Relaxed structures from a DFT study of Cr on Si's site at the Si core of the basal 30° Shockley partial in SiC (P63mc)

They can include metastable forms and reference structures, such as a clean host or a free molecule. Learned potentials proposed many of the starting structures, and made any amorphous part.

The defect in the perfect supercell (C448CrSi447, net moment 2 μB), relaxed in r2SCAN:
896
Lattice="18.6574 -20.1532 -1.5388 18.6574 20.1532 1.5388 0 0 12.3107" pbc="T T T"
Si 17.765 -17.634 0.005
C 17.766 -15.735 0.004
Si 15.99 -15.115 0.001
Si 21.325 -15.115 0
C 15.991 -13.226 0
C 21.324 -13.226 0
Si 14.215 -12.596 0
Si 19.546 -12.597 0
Si 24.877 -12.596 0
C 14.215 -10.701 0
C 19.546 -10.702 0
C 24.877 -10.701 0
Si 10.661 -10.078 0
Si 15.992 -10.078 0
Si 21.323 -10.078 0
Si 26.654 -10.078 0
C 10.662 -8.189 0
C 15.992 -8.189 0
C 21.323 -8.189 0
C 26.653 -8.189 0
Si 7.108 -7.559 0
Si 12.439 -7.558 0
Si 17.769 -7.558 0
Si 23.1 -7.558 0
Si 28.43 -7.558 0
C 7.109 -5.664 0
C 12.439 -5.663 0
C 17.769 -5.663 0
C 23.1 -5.663 0
C 28.43 -5.664 0
Si 5.332 -5.041 0
Si 10.662 -5.04 0
Si 15.992 -5.04 0
Si 21.323 -5.04 0
Si 26.653 -5.04 0
Si 31.983 -5.04 0
C 5.333 -3.152 0
C 10.663 -3.151 0
C 15.993 -3.151 0
C 21.323 -3.151 0
C 26.652 -3.151 0
C 31.983 -3.151 0
Si 3.556 -2.522 0
Si 8.886 -2.52 0
Si 14.216 -2.52 0
Si 19.546 -2.52 0
Si 24.876 -2.52 0
Si 30.206 -2.52 0
C 3.561 -0.626 0
C 8.887 -0.625 0
C 14.216 -0.625 0
C 19.546 -0.625 0
C 24.875 -0.625 0
C 30.204 -0.625 0
C 35.465 -0.649 0
Si 5.337 -0.001 0
Si 10.664 -0.001 0
Si 15.993 -0.002 0
Si 21.322 -0.001 0
Si 26.652 -0.001 0
Si 31.981 -0.001 0
C 18.656 -18.263 1.543
Si 20.435 -17.634 1.539
C 15.101 -15.738 1.54
C 20.434 -15.739 1.539
Si 18.657 -15.114 1.54
C 13.326 -13.227 1.539
C 18.658 -13.226 1.539
C 23.989 -13.227 1.539
Si 16.88 -12.596 1.539
Si 22.212 -12.596 1.539
C 11.55 -10.701 1.539
C 16.881 -10.701 1.539
C 22.212 -10.701 1.539
Si 13.327 -10.078 1.539
Si 18.658 -10.078 1.539
Si 23.988 -10.078 1.539
C 7.997 -8.189 1.539
C 13.327 -8.189 1.539
C 18.658 -8.189 1.539
C 23.988 -8.189 1.539
C 29.318 -8.189 1.539
Si 9.773 -7.558 1.539
Si 15.104 -7.558 1.539
Si 20.434 -7.558 1.539
Si 25.765 -7.558 1.539
C 9.774 -5.664 1.539
C 15.104 -5.663 1.539
C 20.434 -5.663 1.539
C 25.765 -5.663 1.539
C 31.095 -5.664 1.539
Si 7.997 -5.04 1.539
Si 13.327 -5.04 1.539
Si 18.658 -5.04 1.539
Si 23.988 -5.04 1.539
Si 29.318 -5.04 1.539
C 7.998 -3.151 1.539
C 13.328 -3.151 1.539
C 18.658 -3.151 1.539
C 23.988 -3.151 1.539
C 29.317 -3.151 1.539
Si 6.222 -2.52 1.539
Si 11.551 -2.52 1.539
Si 16.881 -2.52 1.539
Si 22.211 -2.52 1.539
Si 27.541 -2.52 1.539
Si 32.87 -2.52 1.541
C 6.224 -0.625 1.539
C 11.552 -0.625 1.539
C 16.881 -0.625 1.539
C 22.211 -0.625 1.539
C 27.54 -0.625 1.539
C 32.861 -0.625 1.545
Si 2.68 0.003 1.542
Si 8 -0.001 1.539
Si 13.328 -0.002 1.539
Si 18.658 -0.001 1.539
Si 23.987 -0.001 1.539
Si 29.316 -0.001 1.539
Si 34.638 0.003 1.548
C 2.671 1.89 1.54
C 7.998 1.888 1.539
C 13.328 1.887 1.539
C 18.658 1.887 1.539
C 23.987 1.887 1.539
C 29.317 1.887 1.539
C 34.645 1.89 1.542
Si 4.447 2.52 1.54
Si 9.775 2.519 1.539
Si 15.104 2.518 1.539
Si 20.434 2.518 1.539
Si 25.764 2.518 1.539
Si 31.094 2.519 1.539
C 4.445 4.415 1.539
C 9.774 4.413 1.539
C 15.104 4.413 1.539
C 20.434 4.413 1.539
C 25.764 4.413 1.539
C 31.095 4.413 1.539
Si 7.997 5.037 1.539
Si 13.327 5.037 1.539
Si 18.658 5.037 1.539
Si 23.988 5.037 1.539
Si 29.318 5.037 1.539
C 7.997 6.926 1.539
C 13.327 6.925 1.539
C 18.657 6.925 1.539
C 23.988 6.926 1.539
C 29.318 6.926 1.539
Si 11.55 7.557 1.539
Si 16.881 7.556 1.539
Si 22.211 7.556 1.539
Si 27.541 7.557 1.539
C 11.55 9.451 1.539
C 16.881 9.451 1.539
C 22.211 9.451 1.539
C 27.542 9.451 1.539
Si 13.327 10.075 1.539
Si 18.657 10.075 1.539
Si 23.988 10.075 1.539
C 13.326 11.963 1.539
C 18.658 11.963 1.539
C 23.989 11.963 1.539
Si 15.103 12.594 1.539
Si 20.434 12.594 1.539
C 15.103 14.488 1.539
C 20.434 14.49 1.539
Si 18.657 15.114 1.539
C 18.657 17.012 1.539
Si 16.867 17.625 1.539
Cr 18.657 20.119 1.539
Si 18.654 -20.15 1.55
C 0.925 -0.649 1.6
Si 17.767 -17.632 3.08
C 17.768 -15.738 3.079
Si 15.991 -15.115 3.078
Si 21.323 -15.116 3.078
C 15.992 -13.226 3.078
C 21.323 -13.227 3.078
Si 14.215 -12.596 3.078
Si 19.546 -12.596 3.078
Si 24.877 -12.596 3.078
C 14.215 -10.701 3.078
C 19.546 -10.701 3.078
C 24.877 -10.702 3.078
Si 10.661 -10.078 3.078
Si 15.992 -10.078 3.078
Si 21.323 -10.078 3.078
Si 26.654 -10.078 3.078
C 10.662 -8.189 3.078
C 15.992 -8.189 3.078
C 21.323 -8.189 3.078
C 26.653 -8.189 3.078
Si 7.108 -7.559 3.078
Si 12.439 -7.558 3.078
Si 17.769 -7.558 3.078
Si 23.1 -7.558 3.078
Si 28.43 -7.558 3.078
C 7.109 -5.664 3.078
C 12.439 -5.663 3.078
C 17.769 -5.663 3.078
C 23.1 -5.663 3.078
C 28.43 -5.664 3.078
Si 5.332 -5.04 3.078
Si 10.662 -5.04 3.078
Si 15.992 -5.04 3.078
Si 21.323 -5.04 3.078
Si 26.653 -5.04 3.078
Si 31.983 -5.041 3.078
C 5.333 -3.152 3.078
C 10.663 -3.151 3.078
C 15.993 -3.151 3.078
C 21.323 -3.151 3.078
C 26.652 -3.151 3.078
C 31.982 -3.152 3.079
Si 3.557 -2.52 3.078
Si 8.886 -2.52 3.078
Si 14.216 -2.52 3.078
Si 19.546 -2.52 3.078
Si 24.876 -2.52 3.078
Si 30.205 -2.52 3.079
C 3.566 -0.625 3.083
C 8.887 -0.625 3.078
C 14.216 -0.625 3.078
C 19.546 -0.625 3.078
C 24.875 -0.625 3.078
C 30.202 -0.625 3.08
C 35.535 -0.626 3.081
Si 5.339 0 3.08
Si 10.664 -0.001 3.078
Si 15.993 -0.002 3.078
Si 21.322 -0.001 3.078
Si 26.652 -0.001 3.078
Si 31.977 0 3.082
C 5.334 1.888 3.079
C 10.663 1.887 3.078
C 15.993 1.887 3.078
C 21.323 1.887 3.078
C 26.652 1.887 3.078
C 31.981 1.888 3.079
Si 7.111 2.519 3.078
Si 12.44 2.518 3.078
Si 17.769 2.518 3.078
Si 23.099 2.518 3.078
Si 28.429 2.519 3.078
Si 33.757 2.521 3.08
C 7.109 4.414 3.078
C 12.439 4.413 3.078
C 17.769 4.413 3.078
C 23.099 4.413 3.078
C 28.429 4.413 3.078
Si 5.332 5.038 3.078
Si 10.662 5.037 3.078
Si 15.992 5.037 3.078
Si 21.323 5.037 3.078
Si 26.653 5.037 3.078
Si 31.982 5.038 3.078
C 10.662 6.926 3.078
C 15.992 6.925 3.078
C 21.323 6.925 3.078
C 26.653 6.926 3.078
Si 8.885 7.557 3.078
Si 14.216 7.556 3.078
Si 19.546 7.556 3.078
Si 24.876 7.557 3.078
Si 30.207 7.557 3.078
C 8.885 9.451 3.078
C 14.215 9.451 3.078
C 19.546 9.451 3.078
C 24.877 9.451 3.078
Si 10.661 10.075 3.078
Si 15.992 10.075 3.078
Si 21.323 10.075 3.078
Si 26.654 10.075 3.078
C 15.992 11.963 3.078
C 21.323 11.964 3.078
Si 12.438 12.595 3.078
Si 17.769 12.594 3.078
Si 23.101 12.594 3.078
C 17.768 14.489 3.078
C 23.102 14.488 3.078
Si 15.99 15.11 3.079
Si 21.325 15.11 3.078
C 15.988 16.997 3.082
C 21.328 16.997 3.078
Si 19.552 17.625 3.088
C 18.656 -18.264 4.617
Si 20.434 -17.635 4.617
C 15.102 -15.739 4.617
C 20.434 -15.74 4.616
Si 18.657 -15.115 4.617
C 13.326 -13.227 4.617
C 18.658 -13.226 4.617
C 23.989 -13.227 4.616
Si 16.881 -12.596 4.617
Si 22.212 -12.596 4.616
C 11.55 -10.701 4.617
C 16.881 -10.701 4.617
C 22.212 -10.702 4.617
Si 13.327 -10.078 4.617
Si 18.658 -10.078 4.617
Si 23.988 -10.078 4.617
C 7.996 -8.189 4.617
C 13.327 -8.189 4.617
C 18.658 -8.189 4.617
C 23.988 -8.189 4.617
C 29.318 -8.19 4.617
Si 9.773 -7.558 4.617
Si 15.104 -7.558 4.617
Si 20.434 -7.558 4.617
Si 25.765 -7.558 4.617
C 9.774 -5.664 4.617
C 15.104 -5.663 4.617
C 20.434 -5.663 4.617
C 25.765 -5.664 4.617
C 31.094 -5.664 4.617
Si 7.997 -5.04 4.617
Si 13.328 -5.04 4.617
Si 18.658 -5.04 4.617
Si 23.988 -5.04 4.617
Si 29.318 -5.04 4.617
C 7.998 -3.151 4.617
C 13.328 -3.151 4.617
C 18.658 -3.151 4.617
C 23.987 -3.151 4.616
C 29.317 -3.151 4.617
Si 6.222 -2.52 4.617
Si 11.551 -2.52 4.617
Si 16.881 -2.52 4.617
Si 22.211 -2.52 4.617
Si 27.54 -2.52 4.617
Si 32.87 -2.52 4.617
C 0.889 -0.625 4.624
C 6.225 -0.625 4.618
C 11.552 -0.625 4.617
C 16.881 -0.625 4.617
C 22.21 -0.625 4.617
C 27.539 -0.625 4.617
C 32.869 -0.625 4.618
Si 2.667 -0.001 4.617
Si 8 -0.001 4.617
Si 13.328 -0.002 4.617
Si 18.658 -0.001 4.617
Si 23.987 -0.001 4.616
Si 29.315 -0.001 4.617
Si 34.646 -0.001 4.619
C 2.666 1.887 4.617
C 7.999 1.887 4.617
C 13.328 1.887 4.617
C 18.658 1.887 4.617
C 23.987 1.887 4.617
C 29.316 1.888 4.617
C 34.648 1.888 4.617
Si 4.444 2.518 4.617
Si 9.775 2.519 4.617
Si 15.105 2.518 4.617
Si 20.434 2.518 4.617
Si 25.764 2.519 4.617
Si 31.093 2.519 4.617
C 4.443 4.413 4.617
C 9.774 4.413 4.617
C 15.104 4.413 4.617
C 20.434 4.413 4.617
C 25.764 4.413 4.617
C 31.094 4.414 4.617
Si 7.997 5.037 4.617
Si 13.328 5.037 4.617
Si 18.658 5.037 4.617
Si 23.988 5.037 4.617
Si 29.317 5.037 4.617
C 7.997 6.926 4.617
C 13.327 6.925 4.617
C 18.657 6.925 4.617
C 23.988 6.926 4.617
C 29.318 6.926 4.617
Si 11.55 7.556 4.617
Si 16.881 7.556 4.617
Si 22.211 7.556 4.617
Si 27.541 7.557 4.617
C 11.55 9.451 4.617
C 16.881 9.451 4.617
C 22.211 9.451 4.617
C 27.542 9.452 4.617
Si 13.327 10.075 4.617
Si 18.657 10.075 4.617
Si 23.988 10.075 4.617
C 13.326 11.963 4.617
C 18.657 11.963 4.617
C 23.989 11.963 4.617
Si 15.103 12.593 4.617
Si 20.435 12.594 4.617
C 15.102 14.487 4.618
C 20.434 14.489 4.617
Si 18.657 15.11 4.618
C 18.655 16.997 4.62
Si 16.879 17.631 4.617
Si 17.767 -17.632 6.154
C 17.768 -15.738 6.154
Si 15.991 -15.115 6.155
Si 21.323 -15.116 6.155
C 15.992 -13.226 6.155
C 21.323 -13.227 6.155
Si 14.215 -12.596 6.155
Si 19.546 -12.596 6.155
Si 24.877 -12.596 6.155
C 14.215 -10.701 6.155
C 19.546 -10.701 6.155
C 24.877 -10.702 6.155
Si 10.661 -10.078 6.155
Si 15.992 -10.078 6.155
Si 21.323 -10.078 6.155
Si 26.654 -10.078 6.155
C 10.662 -8.189 6.156
C 15.992 -8.189 6.155
C 21.323 -8.189 6.155
C 26.653 -8.189 6.155
Si 7.108 -7.558 6.155
Si 12.439 -7.558 6.155
Si 17.769 -7.558 6.155
Si 23.1 -7.558 6.155
Si 28.43 -7.559 6.155
C 7.108 -5.664 6.155
C 12.439 -5.663 6.155
C 17.769 -5.663 6.155
C 23.1 -5.663 6.155
C 28.429 -5.664 6.155
Si 5.331 -5.04 6.155
Si 10.662 -5.04 6.155
Si 15.993 -5.04 6.156
Si 21.323 -5.04 6.155
Si 26.653 -5.04 6.155
Si 31.983 -5.04 6.155
C 5.332 -3.151 6.155
C 10.663 -3.151 6.155
C 15.993 -3.151 6.155
C 21.323 -3.151 6.155
C 26.652 -3.151 6.155
C 31.982 -3.152 6.155
Si 3.555 -2.52 6.155
Si 8.887 -2.52 6.155
Si 14.216 -2.52 6.155
Si 19.546 -2.52 6.155
Si 24.875 -2.52 6.155
Si 30.205 -2.52 6.155
C 3.556 -0.625 6.155
C 8.889 -0.625 6.155
C 14.216 -0.625 6.155
C 19.546 -0.625 6.155
C 24.875 -0.625 6.155
C 30.204 -0.625 6.155
C 35.536 -0.625 6.155
Si -0.002 0.001 6.155
Si 5.334 -0.002 6.155
Si 10.664 -0.001 6.155
Si 15.993 -0.002 6.155
Si 21.322 -0.001 6.155
Si 26.651 -0.001 6.155
Si 31.98 -0.001 6.155
C 5.332 1.887 6.155
C 10.664 1.887 6.155
C 15.993 1.887 6.155
C 21.323 1.887 6.155
C 26.652 1.887 6.155
C 31.982 1.888 6.155
Si 7.109 2.518 6.155
Si 12.44 2.518 6.155
Si 17.769 2.518 6.155
Si 23.099 2.518 6.155
Si 28.428 2.519 6.155
Si 33.759 2.519 6.155
C 7.109 4.413 6.155
C 12.439 4.413 6.155
C 17.769 4.413 6.155
C 23.099 4.413 6.155
C 28.429 4.413 6.155
Si 5.332 5.037 6.155
Si 10.662 5.037 6.155
Si 15.993 5.037 6.155
Si 21.323 5.037 6.155
Si 26.652 5.037 6.155
Si 31.983 5.038 6.155
C 10.662 6.926 6.155
C 15.992 6.925 6.155
C 21.323 6.925 6.155
C 26.653 6.926 6.155
Si 8.885 7.557 6.155
Si 14.215 7.556 6.155
Si 19.546 7.556 6.155
Si 24.876 7.557 6.155
Si 30.207 7.557 6.155
C 8.885 9.451 6.155
C 14.215 9.451 6.155
C 19.546 9.451 6.155
C 24.877 9.451 6.155
Si 10.661 10.075 6.155
Si 15.992 10.074 6.155
Si 21.323 10.075 6.155
Si 26.654 10.075 6.155
C 15.992 11.963 6.156
C 21.323 11.963 6.155
Si 12.438 12.594 6.155
Si 17.768 12.593 6.156
Si 23.1 12.595 6.155
C 17.768 14.487 6.156
C 23.1 14.49 6.155
Si 15.991 15.112 6.156
Si 21.323 15.114 6.155
C 15.99 17.001 6.156
C 21.323 17.003 6.155
Si 19.545 17.633 6.157
Si 18.654 -20.15 7.683
C 18.656 -18.263 7.69
Si 20.435 -17.634 7.694
C 15.101 -15.738 7.693
C 20.434 -15.739 7.694
Si 18.657 -15.114 7.693
C 13.326 -13.227 7.694
C 18.658 -13.226 7.694
C 23.989 -13.227 7.694
Si 16.88 -12.596 7.694
Si 22.212 -12.596 7.694
C 11.55 -10.701 7.694
C 16.881 -10.701 7.694
C 22.212 -10.701 7.694
Si 13.327 -10.078 7.694
Si 18.658 -10.078 7.694
Si 23.988 -10.078 7.694
C 7.996 -8.189 7.694
C 13.327 -8.189 7.694
C 18.658 -8.189 7.694
C 23.988 -8.189 7.694
C 29.318 -8.19 7.694
Si 9.773 -7.558 7.694
Si 15.104 -7.558 7.694
Si 20.434 -7.558 7.694
Si 25.765 -7.558 7.694
C 9.774 -5.664 7.694
C 15.104 -5.663 7.694
C 20.434 -5.663 7.694
C 25.765 -5.664 7.694
C 31.094 -5.664 7.694
Si 7.997 -5.04 7.694
Si 13.328 -5.04 7.694
Si 18.658 -5.04 7.694
Si 23.988 -5.04 7.694
Si 29.318 -5.04 7.694
C 7.998 -3.151 7.694
C 13.328 -3.151 7.694
C 18.658 -3.151 7.694
C 23.987 -3.151 7.694
C 29.317 -3.151 7.694
Si 6.222 -2.52 7.694
Si 11.551 -2.52 7.694
Si 16.881 -2.52 7.694
Si 22.211 -2.52 7.694
Si 27.54 -2.52 7.694
Si 32.87 -2.52 7.694
C 0.889 -0.625 7.686
C 6.225 -0.625 7.692
C 11.552 -0.625 7.694
C 16.881 -0.625 7.694
C 22.21 -0.625 7.694
C 27.539 -0.625 7.694
C 32.869 -0.625 7.693
Si 2.667 -0.001 7.694
Si 8 -0.001 7.693
Si 13.328 -0.002 7.694
Si 18.658 -0.001 7.694
Si 23.987 -0.001 7.694
Si 29.315 -0.001 7.693
Si 34.646 -0.001 7.692
C 2.666 1.887 7.694
C 7.999 1.887 7.694
C 13.328 1.887 7.694
C 18.658 1.887 7.694
C 23.987 1.887 7.694
C 29.316 1.888 7.694
C 34.648 1.888 7.694
Si 4.444 2.518 7.694
Si 9.775 2.519 7.694
Si 15.105 2.518 7.694
Si 20.434 2.518 7.694
Si 25.764 2.518 7.694
Si 31.093 2.519 7.694
C 4.443 4.413 7.694
C 9.774 4.413 7.694
C 15.104 4.413 7.694
C 20.434 4.413 7.694
C 25.764 4.413 7.694
C 31.094 4.414 7.694
Si 7.997 5.037 7.694
Si 13.328 5.037 7.694
Si 18.658 5.037 7.694
Si 23.988 5.037 7.694
Si 29.317 5.037 7.694
C 7.997 6.926 7.694
C 13.327 6.925 7.694
C 18.658 6.925 7.694
C 23.988 6.926 7.694
C 29.318 6.926 7.694
Si 11.55 7.556 7.694
Si 16.881 7.556 7.694
Si 22.211 7.556 7.694
Si 27.541 7.557 7.694
C 11.55 9.451 7.694
C 16.881 9.451 7.694
C 22.211 9.451 7.694
C 27.542 9.452 7.694
Si 13.327 10.075 7.694
Si 18.658 10.074 7.694
Si 23.988 10.075 7.694
C 13.326 11.963 7.694
C 18.658 11.963 7.694
C 23.988 11.964 7.694
Si 15.103 12.594 7.694
Si 20.434 12.595 7.694
C 15.102 14.489 7.694
C 20.434 14.489 7.694
Si 18.657 15.112 7.694
C 18.656 17.001 7.694
Si 16.879 17.633 7.694
Si 17.765 -17.634 9.228
C 17.766 -15.735 9.229
Si 15.99 -15.115 9.232
Si 21.325 -15.115 9.233
C 15.991 -13.226 9.233
C 21.324 -13.226 9.233
Si 14.215 -12.596 9.233
Si 19.546 -12.597 9.233
Si 24.877 -12.596 9.233
C 14.215 -10.701 9.233
C 19.546 -10.702 9.233
C 24.877 -10.701 9.233
Si 10.661 -10.078 9.233
Si 15.992 -10.078 9.233
Si 21.323 -10.078 9.233
Si 26.654 -10.078 9.233
C 10.662 -8.189 9.233
C 15.992 -8.189 9.233
C 21.323 -8.189 9.233
C 26.653 -8.189 9.233
Si 7.108 -7.559 9.233
Si 12.439 -7.558 9.233
Si 17.769 -7.558 9.233
Si 23.1 -7.558 9.233
Si 28.43 -7.558 9.233
C 7.109 -5.664 9.233
C 12.439 -5.663 9.233
C 17.769 -5.663 9.233
C 23.099 -5.664 9.233
C 28.43 -5.664 9.233
Si 5.332 -5.04 9.233
Si 10.662 -5.04 9.233
Si 15.992 -5.04 9.233
Si 21.323 -5.04 9.233
Si 26.653 -5.04 9.233
Si 31.983 -5.041 9.233
C 5.333 -3.152 9.233
C 10.663 -3.151 9.233
C 15.993 -3.151 9.233
C 21.323 -3.151 9.233
C 26.652 -3.151 9.233
C 31.982 -3.152 9.232
Si 3.557 -2.52 9.232
Si 8.886 -2.52 9.233
Si 14.216 -2.52 9.233
Si 19.546 -2.52 9.233
Si 24.876 -2.52 9.233
Si 30.205 -2.52 9.232
C 3.566 -0.625 9.228
C 8.887 -0.625 9.233
C 14.216 -0.625 9.233
C 19.546 -0.625 9.233
C 24.875 -0.625 9.233
C 30.202 -0.625 9.231
C 35.535 -0.626 9.23
Si 5.339 0 9.231
Si 10.664 -0.001 9.233
Si 15.993 -0.002 9.233
Si 21.322 -0.001 9.233
Si 26.652 -0.001 9.233
Si 31.977 0 9.229
C 5.335 1.888 9.232
C 10.663 1.887 9.233
C 15.993 1.887 9.233
C 21.323 1.887 9.233
C 26.652 1.887 9.233
C 31.981 1.888 9.232
Si 7.111 2.519 9.233
Si 12.44 2.518 9.233
Si 17.769 2.518 9.233
Si 23.099 2.518 9.233
Si 28.429 2.519 9.233
Si 33.757 2.521 9.231
C 7.109 4.414 9.233
C 12.439 4.413 9.233
C 17.769 4.413 9.233
C 23.099 4.413 9.233
C 28.429 4.413 9.233
Si 5.332 5.038 9.233
Si 10.662 5.037 9.233
Si 15.992 5.037 9.233
Si 21.323 5.037 9.233
Si 26.653 5.037 9.233
Si 31.982 5.038 9.233
C 10.662 6.926 9.233
C 15.992 6.925 9.233
C 21.323 6.925 9.233
C 26.653 6.926 9.233
Si 8.885 7.557 9.233
Si 14.215 7.556 9.233
Si 19.546 7.556 9.233
Si 24.876 7.557 9.233
Si 30.207 7.557 9.233
C 8.885 9.451 9.233
C 14.215 9.451 9.233
C 19.546 9.451 9.233
C 24.877 9.451 9.233
Si 10.661 10.075 9.233
Si 15.992 10.074 9.233
Si 21.323 10.075 9.233
Si 26.654 10.075 9.233
C 15.992 11.963 9.233
C 21.323 11.963 9.233
Si 12.438 12.594 9.233
Si 17.768 12.593 9.233
Si 23.1 12.595 9.233
C 17.768 14.487 9.232
C 23.1 14.49 9.233
Si 15.991 15.112 9.233
Si 21.323 15.114 9.233
C 15.99 17.001 9.233
C 21.323 17.003 9.233
Si 19.545 17.633 9.232
C 0.925 -0.649 10.711
C 18.657 -18.223 10.772
Si 20.441 -17.634 10.772
C 15.103 -15.739 10.772
C 20.439 -15.736 10.772
Si 18.657 -15.119 10.772
C 13.326 -13.227 10.772
C 18.657 -13.229 10.772
C 23.989 -13.227 10.772
Si 16.881 -12.597 10.772
Si 22.212 -12.596 10.772
C 11.55 -10.702 10.772
C 16.881 -10.702 10.772
C 22.212 -10.701 10.772
Si 13.327 -10.078 10.772
Si 18.658 -10.078 10.772
Si 23.988 -10.078 10.772
C 7.997 -8.19 10.772
C 13.327 -8.189 10.772
C 18.658 -8.189 10.772
C 23.988 -8.189 10.772
C 29.318 -8.189 10.772
Si 9.773 -7.558 10.772
Si 15.104 -7.558 10.772
Si 20.434 -7.558 10.772
Si 25.765 -7.558 10.772
C 9.774 -5.664 10.772
C 15.104 -5.663 10.772
C 20.434 -5.663 10.772
C 25.765 -5.664 10.772
C 31.095 -5.664 10.772
Si 7.997 -5.04 10.772
Si 13.327 -5.04 10.772
Si 18.658 -5.04 10.772
Si 23.988 -5.04 10.772
Si 29.318 -5.04 10.772
C 7.998 -3.151 10.772
C 13.328 -3.151 10.772
C 18.658 -3.151 10.772
C 23.988 -3.151 10.772
C 29.317 -3.151 10.772
Si 6.222 -2.52 10.772
Si 11.551 -2.52 10.772
Si 16.881 -2.52 10.772
Si 22.211 -2.52 10.772
Si 27.541 -2.52 10.772
Si 32.87 -2.52 10.77
C 6.224 -0.625 10.771
C 11.552 -0.625 10.772
C 16.881 -0.625 10.772
C 22.211 -0.625 10.772
C 27.54 -0.625 10.772
C 32.861 -0.625 10.766
Si 2.68 0.003 10.768
Si 8 -0.001 10.772
Si 13.328 -0.002 10.772
Si 18.658 -0.001 10.772
Si 23.987 -0.001 10.772
Si 29.316 -0.001 10.772
Si 34.638 0.003 10.762
C 2.671 1.89 10.77
C 7.998 1.888 10.772
C 13.328 1.887 10.772
C 18.658 1.887 10.772
C 23.987 1.887 10.772
C 29.317 1.887 10.772
C 34.645 1.89 10.769
Si 4.447 2.52 10.771
Si 9.775 2.519 10.772
Si 15.104 2.518 10.772
Si 20.434 2.518 10.772
Si 25.764 2.518 10.772
Si 31.094 2.519 10.772
C 4.445 4.415 10.771
C 9.774 4.413 10.772
C 15.104 4.413 10.772
C 20.434 4.413 10.772
C 25.764 4.413 10.772
C 31.095 4.413 10.772
Si 7.997 5.037 10.772
Si 13.327 5.037 10.772
Si 18.658 5.037 10.772
Si 23.988 5.037 10.772
Si 29.318 5.037 10.772
C 7.997 6.926 10.772
C 13.327 6.925 10.772
C 18.657 6.925 10.772
C 23.988 6.926 10.772
C 29.318 6.926 10.772
Si 11.55 7.556 10.772
Si 16.881 7.556 10.772
Si 22.211 7.556 10.772
Si 27.541 7.557 10.772
C 11.55 9.451 10.772
C 16.881 9.451 10.772
C 22.211 9.451 10.772
C 27.542 9.451 10.772
Si 13.326 10.075 10.772
Si 18.657 10.075 10.772
Si 23.988 10.075 10.772
C 13.326 11.963 10.772
C 18.657 11.963 10.772
C 23.989 11.963 10.772
Si 15.103 12.593 10.771
Si 20.435 12.594 10.772
C 15.102 14.487 10.771
C 20.434 14.489 10.772
Si 18.657 15.11 10.77
C 18.655 16.997 10.768
Si 16.879 17.631 10.771
C 5.333 1.888 12.311
C 10.663 1.887 12.311
C 15.993 1.887 12.311
C 21.323 1.887 12.311
C 26.652 1.887 12.311
C 31.983 1.887 12.311
Si 7.11 2.519 12.311
Si 12.44 2.518 12.311
Si 17.769 2.518 12.311
Si 23.099 2.518 12.311
Si 28.429 2.518 12.311
Si 33.76 2.519 12.311
C 7.109 4.414 12.311
C 12.439 4.413 12.311
C 17.769 4.413 12.311
C 23.099 4.413 12.311
C 28.43 4.413 12.311
Si 5.332 5.038 12.311
Si 10.662 5.037 12.311
Si 15.992 5.037 12.311
Si 21.323 5.037 12.311
Si 26.653 5.037 12.311
Si 31.983 5.037 12.311
C 10.662 6.926 12.311
C 15.992 6.925 12.311
C 21.323 6.925 12.311
C 26.653 6.926 12.311
Si 8.885 7.557 12.311
Si 14.215 7.556 12.311
Si 19.546 7.556 12.311
Si 24.876 7.556 12.311
Si 30.207 7.557 12.311
C 8.885 9.451 12.311
C 14.215 9.451 12.311
C 19.546 9.451 12.311
C 24.877 9.451 12.311
Si 10.661 10.075 12.311
Si 15.992 10.075 12.311
Si 21.323 10.075 12.311
Si 26.654 10.075 12.311
C 15.992 11.963 12.311
C 21.323 11.964 12.311
Si 12.438 12.595 12.311
Si 17.769 12.594 12.311
Si 23.101 12.594 12.311
C 17.769 14.489 12.311
C 23.102 14.488 12.311
Si 15.99 15.11 12.309
Si 21.325 15.11 12.31
C 15.988 16.997 12.307
C 21.328 16.997 12.31
Si 19.552 17.625 12.3
